Calculated properties

The band of the O-H stretch of hydrogen-bonded OH bonded to Si (the higher in wavenumber of 2 such; one mode per cell) at the reacting site after the step O-SiMe3* + SiH(NMe2)3 → O-SiH(NMe2)2* + SiMe3(NMe2) (earlier: SiMe3(NMe2) binds at O-H and loses NMe2 as HNMe2) on α-cristobalite SiO2(101) with a single-silanol density of 4.9 nm⁻² (slab model with a cell area of 1.6 nm²) was studied in rev-vdW-DF2 (remark: the product may have lower forms), where its average length of the stretching bonds equals 0.990 Å.